formula & system & functional & Zn(central)–O(leaving) Wiberg index \\
\hline
first transition state in the aqueous cleavage of the Zn-O bond of Zn(OH)(H2O)2-OSn(OH)3 (a cluster model of an oxide of In, Ga, Zn or Sn, such as IGZO or ITO) by F⁻ & 3 further explicit waters, etchant at 1 mol/L, a path on which the metal first binds the new group; at this point: Zn-F forms & ωB97M-V/SMD//B3LYP-D4 & 0.17 \\